Simulation summary

When Au7In3Sn2Bi3 (P3m1) (-1% (0001) biaxial strain) is calculated with PET-MAD-S 1.6 (machine-learned potential), the mean atomic volume is 24.5 A^3/atom.

When ScGaN2 (P3m1) (+1.5% (11-20) biaxial strain) is calculated with GGA-PBEsol, the lowest ω_opt(Γ) (< 0 if imaginary) is 140.6 cm-1, the average high-frequency dielectric constant is 6.638 and the long-wavelength refractive index n∞ averaged over polarisation directions is 2.576.

When ThAu2Al2 (P4/nmm) (-0.75% (110) biaxial strain) is calculated with r²SCAN, the lattice parameter a is 4.397 Å, the lattice constant c is 10.33 Å, the calculated density is 11.30 g/cm^3, the avg. NN distance rNN is 2.688 Å, the shortest bond length from Th to its first coordination sphere is 3.314 Å and the longest Th–neighbour distance in the first coordination sphere is 3.414 Å.

When Heusler Ni2MnSn is calculated with GGA-PBE, the near-Fermi-level density of states (DOS, window half-width ≈ 0.2 eV) is 0.622 states/eV per atom, the average Fermi velocity is 4.667 10⁵ m/s, the spin polarization ratio near the Fermi energy is -28.25 % and the highest spin magnetic moment among all atomic sites is 3.859 μB.